{"formula": "Rh2CuAl3", "sg": "P4/mmm", "case": "(110) slab, 8.3-Å-thick slab", "xc": "r2SCAN", "avg. NN distance rNN [Å]": 2.523, "extent of the slab's atomic coordinates along the surface normal [Å]": 6.369, "minimum nearest-neighbour distance [Å]": 2.462}
{"formula": "MgHgZn4Te6", "sg": "Cm", "case": "Al_Zn center (site 1 of 4), Al doping level: 25%", "xc": "r2SCAN", "calculated largest Eg near the Fermi energy [eV]": 0.999, "calculated gap between the highest occupied and lowest unoccupied levels [eV]": 0.000}
{"formula": "rock-salt tin monoselenide", "sg": "Fm-3m", "case": "Pb_Sn center, substituted fraction x = 1/16", "xc": "HSE06", "substitution energy [eV]": -0.38}
{"formula": "SnGeSi2Se8", "sg": "C2", "case": "neutral V_Sn center, 48 atoms per supercell, pure elements as reference", "xc": "HSE06", "energy of formation [eV]": 4.03}
{"formula": "Cu2HfAs2", "sg": "P-3m1", "case": "S_As center, substituted fraction x = 1/18", "xc": "WC", "density of states within about 0.4 eV of the Fermi energy [states/eV per atom]": 0.268}
{"formula": "Y2TiPt3Al4", "sg": "P-4m2", "case": "neutral Y_Pt center (5-fold site), 30 atoms per supercell, pure elements as reference", "xc": "PBEsol", "energy of formation [eV]": 4.31}
{"formula": "TaW2Mo2", "sg": "R-3m", "case": "(0001) surface, 4.6 Å film", "xc": "r²SCAN+SOC", "surface formation energy [J/m^2]": 3.13}
{"formula": "SrCaHgP2", "sg": "Cmc21", "xc": "MACE-MPA-0 (machine-learned potential)", "lowest ω_opt(Γ) (< 0 if imaginary) [cm^-1]": 46.31}
{"formula": "MgPt5Al2", "sg": "I4/mmm", "xc": "EAM (force field)", "remark": "doubtful: it relaxed to a cell whose proportions differ from the given one's by over 8%", "average volume per atom [Å³ per atom]": 15.3}
{"formula": "NbMoCr2C2", "sg": "P4mm", "xc": "r2SCAN", "a-axis length [Å]": 3.082, "lattice parameter c [Å]": 7.089, "density [g cm⁻³]": 7.814, "avg. NN distance rNN [Å]": 2.012, "average nearest-neighbor distance around Nb (CN = 5) [Å]": 2.179}
{"formula": "ScCu4Al", "sg": "F-43m", "xc": "MS-PBEl", "density of states within about 0.4 eV of the Fermi energy [states/eV per atom]": 0.256}
{"formula": "In3CuAl3Ge2", "sg": "P-62m", "xc": "PBEsol+D3(BJ)", "density of states within about 0.4 eV of the Fermi energy [states/eV per atom]": 0.371, "Hill shear modulus [GPa]": 24.86, "VRH Young's modulus [GPa]": 67.49, "c11 [GPa]": 106.6, "c12 [GPa]": 73.32, "c13 [GPa]": 58.68}
{"formula": "Mo3Ru2Ni", "sg": "P-6m2", "case": "neutral V_Mo center (next to 6 Mo, 3 Ni and 3 Ru), cell size N_atoms = 54", "xc": "r2SCAN", "mean radial displacement of the defect's first coordination shell (positive outward) [Å]": -0.048, "largest atomic shift in the host crystal [Å]": 0.075}
{"formula": "Ti4VFe5", "sg": "P4/mmm", "case": "(101) slab, 11.4-Å-thick slab", "xc": "r2SCAN", "remark": "doubtful", "density of states within about 0.2 eV of the Fermi energy [states/eV per atom]": 0.639, "spin polarisation of the electronic states near the Fermi level [%]": -9.67, "highest spin magnetic moment among all atomic sites [Bohr magnetons]": 3.023}
{"formula": "PbTi2O5", "sg": "Pmmn", "case": "(100) surface, 9.3 Å film", "xc": "HSE06", "VBM depth below vacuum [eV]": 6.19}
{"formula": "NiWP2", "sg": "P63/mmc", "case": "(10-10) slab, 5.7-Å-thick slab", "xc": "r²SCAN+rVV10", "work function Φ [eV]": 5.03}